DFT results

hybrid DFT (HSE06) gives a Sb-vacancy complex in diamond cubic Si (0 charge state, S = 1/2, symmetry close to Cs) (remark: the ground state is unsure) a net spin on all the Sb atoms of 0.02 electrons and a net spin on all the Si atoms of 0.98 electrons.